Simulation summary

crystal  case  method  shortest N-Ir distance (adsorbate N, surface Ir) [Å]  r(N–H) within the adsorbate [Å]  internal N-N bond length of the adsorbate [Å]
NH2NH adsorbate on Ir(111) precovered with ethylcyclopentadienyl at an areal density of 1.9 nm⁻²  slab area 1.61 × 10⁻¹⁴ cm² per cell  rev-vdW-DF2  2.11  1.03  1.45